Simulation summary

## decomposition of surface-bound CH₃CH₂I to surface-bound C₂H₅ and I on Ru(0001) with 2.0 coadsorbed CH₂CHCHCH₂ per nm², 1.02 nm² surface supercell
harmonic transition-state theory on RPBE//rev-vdW-DF2 results
remark: the barrier may be too low, as DFT didn't follow the whole path; any barrier to entering the layer is left out
log10 of the unblocked reaction probability per gas-surface encounter at 300 °C (no blocking by the layer): -3.4

## loss of one H atom from adsorbed HCOOH to the Mo(321) surface, leaving COOH* and H*, at a bromine precoverage of 6.3 atoms per nm², 1.11 nm² surface supercell
harmonic transition-state theory on RPBE//rev-vdW-DF2 results
remark: any barrier to entering the layer is left out
log10 of the unblocked reaction probability per gas-surface encounter at 300 °C (no blocking by the layer): -10.4